Computed values

α-Ga2O3 [#167], interstitial H
functional: DD-RSH-CAM
remark: this method missed its lab check
highest stable charge q: 1 e
lowest stable charge state: 0.00 e

1,3-dimethylimidazol-2-ylidene adsorbed on W(110), with half a layer of O in threefold hollows (2×1), coverage 0.88 per nm², intact
functional: r2SCAN+rVV10
remark: not checked against measurements
ΔE_ads (negative means binding): -1.92 eV

amorphous HfO2 surface bearing 6.7 OH groups per nm², H2O adsorbed on a full inhibitor layer of (diethylamino)trimethylsilane (bound by SiMe3(NEt2) + H* → SiC3H9* + C4H11N; 2.5 per nm²), 1.19 nm² cell, gas at 10 Pa
functional: transition-state theory on ωB97M-V//r2SCAN+rVV10
remark: r2SCAN+rVV10 missed its lab check on layers' densities and losses; one patch of a glass that a learned potential made
common logarithm of the fraction of sites occupied by the intact molecule at equilibrium at 250 °C, disregarding reactions: -4.9

Ti solute at a Σ17 [001](410) symmetric tilt GB in fcc Cu, one solute atom per 0.79 nm²
functional: r²SCAN
remark: only its sign was checked against measurements
Rice-Wang change in cleavage work per impurity atom (negative when embrittling), impurity at its minimum-energy site on either cleaved surface: 0.54 eV
ΔW_sep (solute at its lowest-energy fracture-surface site): 0.11 J m-2

thermal ALD of Ru on Ru(0001) using RuOF4 and Al(CH3)3, doses: 10 Pa for 2 s then 100 Pa for 10 s, with 5 s purges
functional: a mean-field microkinetic model on rev-vdW-DF2 (worse than guessing on published processes)
remark: this model missed its lab check; no growth of Ru, with solid AlF3 favoured; that may be false, as this functional puts deposition too far uphill
net areal density of Ru atoms added per cycle at 300 °C: 0.00 atoms/nm²

gas-phase reaction MgEt2 + NH3 → MgEt(NH2) + C2H6
functional: PBE0-D3(BJ)
magnitude of the imaginary frequency at the transition state: 1356 cm^-1
d(N-H) of the breaking bond in the transition state: 1.291 Å
d(Mg-C) of the breaking bond in the transition state: 2.262 Å
C-H distance of the forming bond at the TS: 1.489 Å
Mg-N distance of the forming bond at the TS: 2.041 Å

w-Al0.75Sc0.25N:Y with Y at 8.33% of cation sites, (0001) film at -1% biaxial strain, one quasi-random Al32Sc12Y4N48 cell
functional: r2SCAN+rVV10
average Born effective charge of Al perpendicular to the c axis: 2.62 e
mean Born effective charge of aluminum parallel to the c axis: 2.72 e
average Born effective charge of Y perpendicular to the c axis: 3.22 e
mean Born effective charge of yttrium parallel to the c axis: 3.32 e
average Born effective charge of Sc perpendicular to the c axis: 3.03 e
mean Born effective charge of scandium parallel to the c axis: 3.26 e

clean (0001)-oriented α-Al2O3 surface, Al atom (bonded to 3 C, and to O and Al of the surface) of intact adsorbed AlEt3, coverage 0.73 per nm²
functional: PBEsol ΔSCF on r2SCAN+rVV10 geometries
remark: not checked against measurements; at best metastable, as a reacted form is lower
XPS chemical shift of Al 2p3/2 relative to aluminum bonded to 3 C in gaseous triethylaluminum (TEA): -0.64 eV